DFT results

tetragonal AuCsCl3 perovskite in I4/mmm was studied in r2SCAN, where its clamped-ion permittivity ε_∞ computed with the r2SCAN functional equals 9.63.